DFT results

1. neutral Ar atom interacting with a neutral Br atom in vacuum, lowest electronic state found, head-on collision, by centre-of-mass energy: scalar-relativistic r²SCAN (remark: not checked against measurements) closest-approach distance at 1 eV 2.299 angstrom, closest-approach distance at 3 eV 2.021 angstrom, closest-approach distance at 10 eV 1.683 angstrom, closest-approach distance at 30 eV 1.361 angstrom, closest-approach distance at 100 eV 1.054 angstrom, closest-approach distance at 300 eV 0.779 angstrom
2. neutral Li atom interacting with a neutral O atom in vacuum, lowest electronic state found, head-on collision, by centre-of-mass energy: scalar-relativistic PBE0 (remark: not checked against measurements) closest-approach distance at 1000 eV 0.1554 angstrom, closest-approach distance at 3000 eV 0.0748 angstrom
3. neutral Sc atom interacting with a neutral Zr atom in vacuum, lowest electronic state found, head-on collision, by centre-of-mass energy: scalar-relativistic r²SCAN (remark: not checked against measurements; r2SCAN's free Zr atom has a configuration that isn't the lowest in CCSD(T)) closest-approach distance at 1 eV 1.796 angstrom, closest-approach distance at 3 eV 1.699 angstrom, closest-approach distance at 10 eV 1.529 angstrom, closest-approach distance at 30 eV 1.314 angstrom, closest-approach distance at 100 eV 1.046 angstrom, closest-approach distance at 300 eV 0.810 angstrom
4. neutral H atom interacting with a neutral Au atom in vacuum, lowest electronic state found, head-on collision, by centre-of-mass energy: scalar-relativistic PBE0 (remark: not checked against measurements) closest-approach distance at 1000 eV 0.2261 angstrom, closest-approach distance at 3000 eV 0.1319 angstrom
5. neutral Ge atom interacting with a neutral Sn atom in vacuum, lowest electronic state found, head-on collision, by centre-of-mass energy: scalar-relativistic ωB97M-V (remark: not checked against measurements) closest-approach distance at 1000 eV 0.647 angstrom, closest-approach distance at 3000 eV 0.4626 angstrom
6. an isolated pair of neutral Mo and W atoms, lowest electronic state found, head-on collision, by centre-of-mass energy: scalar-relativistic r²SCAN (remark: not checked against measurements) closest-approach distance at 300 eV 0.936 angstrom, closest-approach distance at 1000 eV 0.710 angstrom, closest-approach distance at 3000 eV 0.523 angstrom
7. neutral Y atom interacting with a neutral Au atom in vacuum, lowest electronic state found, head-on collision, by centre-of-mass energy: scalar-relativistic r²SCAN (remark: not checked against measurements) closest-approach distance at 1 eV 1.944 angstrom, closest-approach distance at 3 eV 1.862 angstrom, closest-approach distance at 10 eV 1.686 angstrom, closest-approach distance at 30 eV 1.464 angstrom, closest-approach distance at 100 eV 1.198 angstrom, closest-approach distance at 300 eV 0.962 angstrom
8. neutral O atom interacting with a neutral Mo atom in vacuum, lowest electronic state found, head-on collision, by centre-of-mass energy: scalar-relativistic ωB97M-V (remark: not checked against measurements) closest-approach distance at 1 eV 1.294 angstrom, closest-approach distance at 3 eV 1.256 angstrom, closest-approach distance at 10 eV 1.162 angstrom, closest-approach distance at 30 eV 1.020 angstrom, closest-approach distance at 100 eV 0.826 angstrom, closest-approach distance at 300 eV 0.643 angstrom
9. neutral Si atom interacting with a neutral Sr atom in vacuum, lowest electronic state found, head-on collision, by centre-of-mass energy: scalar-relativistic r²SCAN (remark: not checked against measurements) closest-approach distance at 1 eV 2.088 angstrom, closest-approach distance at 3 eV 1.898 angstrom, closest-approach distance at 10 eV 1.604 angstrom, closest-approach distance at 30 eV 1.333 angstrom, closest-approach distance at 100 eV 1.035 angstrom, closest-approach distance at 300 eV 0.749 angstrom
10. neutral F atom interacting with a neutral Tc atom in vacuum, lowest electronic state found, head-on collision, by centre-of-mass energy: scalar-relativistic r²SCAN (remark: not checked against measurements; r2SCAN's free Tc atom has a configuration that isn't the lowest in CCSD(T)) closest-approach distance at 1 eV 1.417 angstrom, closest-approach distance at 3 eV 1.369 angstrom, closest-approach distance at 10 eV 1.255 angstrom, closest-approach distance at 30 eV 1.075 angstrom, closest-approach distance at 100 eV 0.849 angstrom
11. neutral As atom interacting with a neutral Kr atom in vacuum, lowest electronic state found, head-on collision, by centre-of-mass energy: scalar-relativistic CCSD(T) (remark: not checked against measurements) closest-approach distance at 1 eV 2.648 angstrom, closest-approach distance at 3 eV 2.136 angstrom, closest-approach distance at 10 eV 1.718 angstrom, closest-approach distance at 30 eV 1.417 angstrom, closest-approach distance at 100 eV 1.102 angstrom, closest-approach distance at 300 eV 0.837 angstrom
12. an isolated pair of neutral Se and Ir atoms, lowest electronic state found, head-on collision, by centre-of-mass energy: scalar-relativistic r²SCAN (remark: not checked against measurements; lacks spin-orbit coupling, which matters here) closest-approach distance at 1 eV 1.729 angstrom, closest-approach distance at 3 eV 1.675 angstrom, closest-approach distance at 10 eV 1.554 angstrom, closest-approach distance at 30 eV 1.383 angstrom, closest-approach distance at 100 eV 1.149 angstrom
13. an isolated pair of neutral Sc and Sb atoms, lowest electronic state found, head-on collision, by centre-of-mass energy: scalar-relativistic MP2 (remark: not checked against measurements) closest-approach distance at 1000 eV 0.607 angstrom, closest-approach distance at 3000 eV 0.418 angstrom
14. an isolated pair of neutral H and Cs atoms, lowest electronic state found, head-on collision, by centre-of-mass energy: scalar-relativistic MP2 (remark: not checked against measurements) closest-approach distance at 1000 eV 0.214 angstrom, closest-approach distance at 3000 eV 0.1138 angstrom
15. neutral Sc atom interacting with a neutral Zn atom in vacuum, lowest electronic state found, head-on collision, by centre-of-mass energy: scalar-relativistic LDA (remark: not checked against measurements) closest-approach distance at 1000 eV 0.518 angstrom, closest-approach distance at 3000 eV 0.3531 angstrom
16. an isolated pair of neutral K and Ca atoms, lowest electronic state found, head-on collision, by centre-of-mass energy: scalar-relativistic ωB97M-V (remark: not checked against measurements) closest-approach distance at 1 eV 2.864 angstrom, closest-approach distance at 3 eV 2.233 angstrom, closest-approach distance at 10 eV 1.724 angstrom, closest-approach distance at 30 eV 1.356 angstrom, closest-approach distance at 100 eV 0.985 angstrom, closest-approach distance at 300 eV 0.728 angstrom
17. neutral Se atom interacting with a neutral La atom in vacuum, lowest electronic state found, head-on collision, by centre-of-mass energy: scalar-relativistic Hartree-Fock (remark: not checked against measurements) closest-approach distance at 1 eV 2.027 angstrom, closest-approach distance at 3 eV 1.948 angstrom, closest-approach distance at 10 eV 1.776 angstrom, closest-approach distance at 30 eV 1.540 angstrom, closest-approach distance at 100 eV 1.226 angstrom, closest-approach distance at 300 eV 0.940 angstrom
18. neutral Fe atom interacting with a neutral Ta atom in vacuum, lowest electronic state found, head-on collision, by centre-of-mass energy: scalar-relativistic PBE0 (remark: not checked against measurements) closest-approach distance at 300 eV 0.836 angstrom, closest-approach distance at 1000 eV 0.635 angstrom, closest-approach distance at 3000 eV 0.4604 angstrom
19. neutral O atom interacting with a neutral Zr atom in vacuum, lowest electronic state found, head-on collision, by centre-of-mass energy: scalar-relativistic r²SCAN (remark: not checked against measurements) closest-approach distance at 300 eV 0.644 angstrom, closest-approach distance at 1000 eV 0.4326 angstrom, closest-approach distance at 3000 eV 0.2817 angstrom
20. neutral Co atom interacting with a neutral Ru atom in vacuum, lowest electronic state found, head-on collision, by centre-of-mass energy: scalar-relativistic MP2 (remark: not checked against measurements; less sure, as one determinant describes the pair poorly; far from CCSD(T), as second order isn't enough) closest-approach distance at 1 eV 1.465 angstrom, closest-approach distance at 3 eV 1.437 angstrom, closest-approach distance at 10 eV 1.352 angstrom
21. neutral V atom interacting with a neutral Zn atom in vacuum, lowest electronic state found, head-on collision, by centre-of-mass energy: scalar-relativistic PBE0 (remark: not checked against measurements) closest-approach distance at 1 eV 2.032 angstrom, closest-approach distance at 3 eV 1.829 angstrom, closest-approach distance at 10 eV 1.525 angstrom, closest-approach distance at 30 eV 1.246 angstrom, closest-approach distance at 100 eV 0.968 angstrom, closest-approach distance at 300 eV 0.731 angstrom
22. an isolated pair of neutral Ne and Se atoms, lowest electronic state found, head-on collision, by centre-of-mass energy: scalar-relativistic PBE0 (remark: not checked against measurements) closest-approach distance at 1000 eV 0.4398 angstrom, closest-approach distance at 3000 eV 0.2887 angstrom
23. neutral Ti atom interacting with a neutral Lu atom in vacuum, lowest electronic state found, head-on collision, by centre-of-mass energy: scalar-relativistic Hartree-Fock (remark: not checked against measurements) closest-approach distance at 3000 eV 0.4387 angstrom
24. neutral Be atom interacting with a neutral Zr atom in vacuum, lowest electronic state found, head-on collision, by centre-of-mass energy: scalar-relativistic MP2 (remark: not checked against measurements) closest-approach distance at 1000 eV 0.3494 angstrom, closest-approach distance at 3000 eV 0.2059 angstrom